Simulation summary

formula, space group, system, method, remark, result, measured
PdAg₂H₄, I4/mmm, -, DFT (r2SCAN), -, "ρ_calc 7.252 g/cm³; mean nearest-neighbour distance 1.850 Å; a 5.140 Å; c 5.655 Å; ⟨dNN⟩ (Ag site, 8-fold coordination) 2.307 Å", -
InSbSeTe₂, -, sheet, PBE+D3(BJ), without LO-TO splitting, highest-frequency Γ mode without LO–TO splitting 186 cm⁻¹, -
ZnHgSiSe₂S₂, P4̄, +3% biaxial strain in the (110) plane, PBE0, -, calculated bandgap energy 2.51 eV, -
Zr2WTiO8, Pm, -, SevenNet-l3i5 (machine-learned potential), -, lowest Γ-point phonon frequency excluding acoustic modes (imaginary reported as negative) -200.0 cm⁻¹, -
CeIn₂As₂, P3̄m1, -, PET-OMat-S (machine-learned potential), -, elastic constant C11 57.61 GPa; elastic constant C12 69.89 GPa; elastic constant C13 28.44 GPa; elastic constant C33 78.37 GPa; elastic constant C44 21.60 GPa, -
Hf2Nb3N5, R-3m, -, DFT (r2SCAN), doubtful, density of states within about 0.2 eV of the Fermi energy 0.428 states/eV per atom, -
AlIn₃N₄, Cm, -1.5% biaxial strain in the (001) plane, HSE06@PBE, -, "calculated direct gap Eg,dir 1.378 eV", -
Sc₂S₂Se, I4̄m2, -, WC, -, cell volume per atom 23.7 A^3/atom, -
GeSiCSn, P3m1, at 2 GPa, DFT (LDA), -, density of states within about 0.2 eV of the Fermi energy 0.180 states/eV per atom, -
Sn3S5Se, P3m1, at 1 GPa, r2SCAN+rVV10, -, cell volume per atom 22.8 A^3/atom, -
fcc Ca, -, at 4 GPa, DFT (LDA), -, density of states within about 0.2 eV of the Fermi energy 1.076 states/eV per atom, -
VHf₂N₃, Immm, spins alternating (110) planes, DFT-PBEsol, -, ρ_calc 11.74 g/cm³; mean nearest-neighbour distance 2.175 Å, -
Ti₄CN₃, Pm3̄m, -, DFT-PBEsol, -, a 4.224 Å; ρ_calc 5.407 g/cm³; mean nearest-neighbour distance 2.112 Å; minimum first-shell distance around C 2.112 Å; d_max from C to its first coordination shell 2.112 Å, -
IrMn₃N, Pm3̄m, -, DFT-PBEsol, doubtful, density of states within about 0.2 eV of the Fermi energy 1.280 states/eV per atom, -
AlScIn₄As₅N, P3m1, -, AM05, -, calculated bandgap energy 0.00 eV, -
AgTaO3, Pm-3m, -, DFT-PBEsol, -, a 3.955 Å; ρ_calc 9.042 g/cm³; mean nearest-neighbour distance 2.141 Å; minimum first-shell distance around Ag 2.796 Å; d_max from Ag to its first coordination shell 2.796 Å, AgTaO3 (perovskite type): density = 9.244 g/cm³ (X-ray cell volume)